First-principles data

- rhombohedral In3IrO in R-3c: r2SCAN density 10.36 g/cm³, mean distance to the nearest neighbour 2.439 Å, lattice constant a 6.848 Å, lattice constant c 13.09 Å, mean distance from the In site to its 2 nearest neighbours 2.386 Å
- monoclinic MnO8Ta3 in Cm: r2SCAN (remark: not the ground state) density 7.423 g/cm³, mean distance to the nearest neighbour 1.926 Å, lattice constant a 12.56 Å, lattice constant b 3.946 Å, lattice constant c 6.822 Å, β of the conventional cell 106.2 °